cubic In2O3, Cu_In, minimum-energy configuration at every charge state
functional: HSE06
remark: the supercell may bias an open shell's anisotropy; not checked against measurements
algebraically smallest eigenvalue of Pij, the elastic dipole tensor, in the 0 charge state (positive if the crystal expands): -9.7 eV
second-largest principal component of the elastic dipole tensor for charge state 0 (positive if the defect expands the lattice): -9.7 eV
highest principal component of the elastic dipole tensor, P_max (charge state 0, positive for expansion of the host): -7.9 eV

non-crystalline In–Ga–Zn oxide with [In]:[Ga]:[Zn] = 2:1:3, Zn atom (bonded to 5 O; 3.90 Å from the defect) at interstitial H (charge -1; as H on metal; nearest metals Zn at 1.6 Å, Zn at 1.7 Å, In at 2.9 Å, In at 3.1 Å and Zn at 3.3 Å)
functional: r2SCAN
remark: such values missed their lab check; a learned potential made the glass; usually not the lowest form at this charge
⁶⁷Zn quadrupolar coupling constant C_Q: 19.5 MHz
ηQ: 0.87

cubic Ge [Fd-3m, #227], extrinsic (extra-plane) stacking fault on (111)
functional: LDA on r²SCAN geometries
remark: not checked against measurements
fault energy per unit area: 66.2 mJ/m²

Ar–Cd pair (neutral atoms, isolated), spin-polarized (unrestricted), lowest state found
functional: scalar-relativistic r²SCAN
expectation value of the S² operator with the atoms 1.3 Å apart: 0.00
expectation value of the S² operator with the atoms 1.4 Å apart: 0.00
expectation value of the S² operator with the atoms 1.5 Å apart: 0.00
expectation value of the S² operator with the atoms 1.6 Å apart: 0.00
expectation value of the S² operator with the atoms 1.8 Å apart: 0.00
expectation value of the S² operator with the atoms 2 Å apart: 0.00